Simulation summary

Al$_{4}$GaP$_{4}$As (space group R3m, #160), (11-20) surface plane, 7.8-Å-thick slab | SCAN | EA 4.23 eV
alpha-cristobalite SiO2 (space group P41212), (100) surface, 5.0 Å film | PW91 | EA 2.98 eV; vs expt.: SiO2 (phase not stated): electron affinity = 0.9 eV